Computed values

Within DFT (r2SCAN), ReBa2N3 [No. 64] is found to have an average volume per atom of 19.4 A^3/atom.
RuNb2B2 [No. 128] was studied in DFT (r2SCAN), where its formation energy equals -0.69 eV per atom.
the Pt2PdMg8(013) surface [No. 71] was studied in DFT (r2SCAN), where its surface energy γ equals 1.02 J/m^2.
Zr5Se8 [No. 8] was studied in DFT (r2SCAN), where its K0 equals 37 GPa.
Within DFT (r2SCAN), Be3Co [No. 225] (remark: the magnetic order is undecided) is found to have a net magnetization of 0.00 μB per atom.
Within r2SCAN+rVV10, ScGeSe [No. 166] is found to have a ρ of 4.64 g/cc, an energy relative to competing phases of 128 meV per atom, a cohesive energy of 4.85 eV per atom and a total DOS at the Fermi energy of 0.30 per eV per atom.
Zr3N2 [No. 71] was studied in DFT (r2SCAN), where its formation energy equals -1.60 eV per atom.
Within r2SCAN+rVV10, a neutral missing Zr atom in ZrGaSe [No. 129] is found to have a vacancy-induced change in total magnetic moment of 0.00 Bohr magnetons.